First-principles data

Formula, Case, Functional, Remark, Result
rhodium interstitial in amorphous Si₄O₅N₂, Fermi level at mid-gap, PBEsol on r2SCAN geometries, not checked against measurements; a learned potential made the glass; no lower charge was tried, thermodynamically stable charge state -1 e
Si(110) surface with all other surface sites capped by H, "reaction C2H2(g) → C2H2* (addition to dangling bonds; one C atom bonds to each site) at two top atoms that face each other across a trough (bare Si and bare Si), 1.25 nm² cell", rev-vdW-DF2//r2SCAN+rVV10, not checked against measurements; its electronic state is in doubt, "adsorption energy prior to reaction, negative for binding -0.15 eV"